[r2SCAN+rVV10] Y2BiO2(101)/indium nitride (10-10) (remark: this method failed a lab check: work of separation): ideal work of separation (W_sep) = 1.49 J/m2
[r2SCAN+rVV10] Fm-3m TiC(100) on Pm-3n W(100): ideal work of separation (W_sep) = 4.32 J/m2, shortest interatomic distance across the interface = 2.17 Å, interfacial contact potential = -0.45 eV
[r2SCAN+rVV10] bismuth niobate (010)/ScAl3N4(010) [wurtzite (11-20)]: ideal work of separation (W_sep) = 1.60 J/m2, shortest interatomic distance across the interface = 1.89 Å, interface dipole = -1.67 eV
[r2SCAN+rVV10] P63/mmc NiAs(10-10) on F-43m CdSe(110) (remark: this method failed a lab check: work of separation): ideal work of separation (W_sep) = 0.53 J/m2
[r2SCAN+rVV10] AlTi4N3(0001)/trigonal lanthanum oxide (0001): shortest interatomic distance across the interface = 2.05 Å, interface dipole = 2.94 eV
[r2SCAN+rVV10] selenium(10-10)/boron phosphate (100): ideal work of separation (W_sep) = 0.16 J/m2, shortest interatomic distance across the interface = 2.90 Å, interface dipole = -0.03 eV
[a dielectric-dependent hybrid with spin–orbit coupling] potassium niobate/calcium zirconate heterostructure, (001) orientation, at the in-plane lattice constant of SrTiO3 (remark: this method failed a lab check: barrier for electrons): band offset CBM(CaZrO3) − CBM(KNbO3) = 2.993 eV
[r2SCAN+rVV10] ruthenium aluminide (110)/Lu2WO6(001): shortest interatomic distance across the interface = 1.85 Å
[r2SCAN] Ni4B3 on BP(110): interfacial energy = 1.98 J/m2
[r2SCAN with HSE06 band edges] Ni3Sn4 contact to SiGe(110) (remark: this method failed its lab check): Schottky barrier Φn = 0.70 eV, Schottky barrier Φp = 0.34 eV
[r2SCAN+rVV10] copper diselenide (001)/Pt5Se4(001): ideal work of separation (W_sep) = 0.74 J/m2, shortest interatomic distance across the interface = 2.52 Å, interfacial contact potential = -0.13 eV
[r2SCAN+rVV10 with HSE06 band edges] R32 Ni3Se2(10-11) on F-43m ZnS(110) (remark: this method failed a lab check: a barrier's change between two metals on one substrate): Schottky barrier Φn = 1.40 eV, Schottky barrier Φp = 2.00 eV
[r2SCAN+rVV10] tantalum diboride (0001)/tin monoxide (001) (remark: this method failed a lab check: work of separation): ideal work of separation (W_sep) = 1.79 J/m2
[r2SCAN] amorphous Ga0.7P0.3O1.8 on Si (remark: a learned potential made the glass; this method failed its lab check): gate dielectric density = 3.506 g cm⁻³, ion-clamped dielectric constant of the insulator = 2.563
[r2SCAN] crystalline Ag3Ta/amorphous zirconia, with 7 O/nm² at the interface (remark: a learned potential made the glass; this method failed its lab check): metal gate effective work function = 4.754 eV
[r2SCAN+rVV10] Fm-3m Al(111) on Fm-3m Cs2SnCl6(111) (remark: this method failed a lab check: work of separation): ideal work of separation (W_sep) = 0.68 J/m2